Calculated properties

| Crystal | System | Theory | Remark | Result |
|---|---|---|---|---|
| substitutional C on an O site near the amorphous Al2O3/amorphous InGaZnO4 interface | 6.3 Å into the a-InGaZnO4 from interface 2 | r2SCAN meta-GGA | one site in one model; one charge is only metastable; the defect moves or rebonds away from this site; includes a wider rearrangement of the stack; an unsure charge correction; its depth differs with its charge; the same calculation in HSE06 missed its lab check | +6/+4 trap level above the valence band edge of amorphous InGaZnO4 4.15 eV |
| C_O-F complex near the a-HfO2/a-InGaZnO4 interface | 0.9 Å into the a-InGaZnO4 from interface 1 | TASK | one site in one model; one charge is only metastable; the glass itself may hold the carrier; includes a wider rearrangement of the stack; an unsure charge correction; the same calculation in HSE06 missed its lab check | +3/+2 trap level above the valence band edge of amorphous InGaZnO4 3.24 eV; +3/+1 trap level above the valence band edge of amorphous InGaZnO4 2.97 eV |
| interstitial O near the interface of a-SiO2 on a-InGaZnO4 (interface model 2) | depth of 0.4 Å in amorphous SiO2 from interface 2, 2 O neighbor(s) in charge state +2, 1 Si and 2 Zn neighbor(s) in charge state -2 | HSE06 hybrid DFT | one site in one model; includes a wider rearrangement of the stack; this method missed its lab check | 0/-1 trap level above the valence band edge of amorphous InGaZnO4 1.50 eV; Ec − E(0/-1), amorphous InGaZnO4 1.13 eV; 0/-1 trap level above the valence band edge of amorphous SiO2 2.25 eV; Ec − E(0/-1), amorphous SiO2 5.22 eV |